According to r2SCAN, intermetallic Cs$_{36}$CrAg$_{17}$Bi$_{18}$ in P$\bar{1}$ (remark: the magnetic order is undecided) has a net magnetic moment of 0.07 μB per atom.
According to r2SCAN, manganese ruthenium copper arsenide (MnRuCu$_3$As) in Pm (remark: the magnetic order is undecided) has a net magnetic moment of 0.69 μB per atom.
According to r2SCAN+rVV10, metaboric acid (HBO$_2$) in Pna2$_1$ has a net magnetic moment of 0.00 μB per atom.
At the r2SCAN+rVV10 level, MoAgAsS in P63mc shows a net magnetic moment of 0.00 μB per atom.
According to r2SCAN, tungsten nitride (W$_3$N$_5$) in Cm has a net magnetic moment of 0.00 μB per atom.
At the r2SCAN level, ScW2CoB3 in Cmcm (remark: the magnetic order is undecided) shows a net magnetic moment of 0.00 μB per atom.
According to r2SCAN+rVV10, SnOS in P$\bar{1}$ has a net magnetic moment of 0.00 μB per atom.
At the r2SCAN level, nickel titanium sulfide (Ni$_2$TiS$_4$) in P2/m shows a net magnetic moment of 0.00 μB per atom.
At the r2SCAN level, phosphorus triiodide (PI$_3$) in P6$_3$ shows a net magnetic moment of 0.00 μB per atom.
According to r2SCAN+rVV10, Cu2Pd3Te4 in Cm has a net magnetic moment of 0.00 μB per atom.
According to r2SCAN, intermetallic ScTa$_3$ in P4/nmm has a net magnetic moment of 0.01 μB per atom.
At the r2SCAN+rVV10 level, tantalum iron arsenide (TaFe$_2$As$_3$) in P6$_3$/mcm shows a net magnetic moment of 0.00 μB per atom.
According to r2SCAN+D4, La$_2$I$_2$Br in C2/m has a net magnetic moment of 0.00 μB per atom.
According to r2SCAN+rVV10, Si$_2$CO$_2$ in P1 has a net magnetic moment of 0.00 μB per atom.
At the r2SCAN level, intermetallic Zr$_3$Ni$_4$Bi$_4$ in I$\bar{4}$2m shows a net magnetic moment of 0.00 μB per atom.
At the r2SCAN+U level, SrZnNiO3 in Pmc21 shows a net magnetic moment of 0.06 μB per atom.